According to DFT-r2SCAN, Ni_Al at the Σ5 (310)[001] STGB in L1₂ Al3Sc (solute on the Al site 2.5 Å away from the interface plane, boundary area of 1.06 nm² per solute atom) (remark: not checked against measurements) has a segregation energy relative to a substitutional site in bulk Al3Sc (negative = favorable segregation) of -0.66 eV.